cubic InP (space group #216) ((001) biaxial strain, ε = -0.5%) was studied in GW (G₀W₀@PBE), where its calculated band-gap energy equals 0.92 eV. Experimentally, unstrained InP (F-43m) has a band gap of 1.41 eV (direct). Within HSE06, zinc-blende ZrC is found to have a calculated band-gap energy of 0.90 eV. Within GW (G₀W₀@PBE), ZnHgMgS3 (space group #156) (biaxially strained by -2.4% in the (0001) plane, cell otherwise fixed) is found to have a calculated band-gap energy of 1.71 eV. ordered Mg0.5Zn0.5O (space group #160) ((0001) biaxial strain, ε = +1.2%) was studied in r2SCAN, where its calculated band-gap energy equals 2.19 eV. In experiments on Mg0.5Zn0.5O (alloy), the band gap is 4.5 eV (film). clinopyroxene MgCaSi2O6 (under uniaxial strain of +1.5% in the [010] direction, other dimensions fixed) was studied in PBE0@PBE, where its calculated band-gap energy equals 7.43 eV. Within PBEsol, Sb6C5O5 (space group Cm) is found to have a calculated band-gap energy of 0.23 eV. Within PBE, IrCoSi4 (space group R-3m) is found to have a calculated band-gap energy of 0.00 eV. Sr3ZrTi2O9 (space group P-3m1) was studied in HSE06, where its calculated band-gap energy equals 3.73 eV.